Computed values

At the TM level, intermetallic ZrTiPd (#63) shows a density of states within about 0.4 eV of the Fermi level of 0.767 states/eV per atom and an energy of mixing from Zr2Pd and Ti2Pd in the I4/mmm structure of 38.39 meV/atom.
At the HSE06 level, intermetallic Rh₂CdIn₃ (#69) shows a density of states within about 0.4 eV of the Fermi level of 0.350 states/eV per atom, a shear modulus (Hill average) of 49.50 GPa, a Young's modulus (Hill average) of 128.5 GPa, a highest zone-centre vibration of the computed cell of 232.5 cm⁻¹, an energy of mixing from RhIn2 and RhCd2 in the I4/mcm structure of -44.73 meV/atom and a Poisson's ratio (Hill average) of 0.298.
At the BEEF-vdW level, intermetallic Sc₆NiPd₂Zn₃ (#65) shows a density of states within about 0.4 eV of the Fermi level of 0.783 states/eV per atom and an energy of mixing from Sc2PdZn and Sc2NiZn in the P4/mmm structure of 6.728 meV/atom.
According to AM05, SrCaY2Au4Zn4 (C2/m) has a density of states within about 0.4 eV of the Fermi level of 0.622 states/eV per atom.
At the r2SCAN level, intermetallic ZrPdAuAl (#44) shows a density of states within about 0.4 eV of the Fermi level of 0.431 states/eV per atom and a highest zone-centre vibration of the computed cell of 239.8 cm⁻¹.
At the HSE06 level, δ-YH2 (Fm-3m) shows a density of states within about 0.4 eV of the Fermi level of 0.186 states/eV per atom.
At the LDA level, ordered ZrTiSi₀.₇₅Ge₀.₂₅ (#107) shows a density of states within about 0.4 eV of the Fermi level of 0.845 states/eV per atom.
According to WC, yttrium germanide (YGe₂) (#11) (remark: doubtful) has a density of states within about 0.4 eV of the Fermi level of 0.412 states/eV per atom.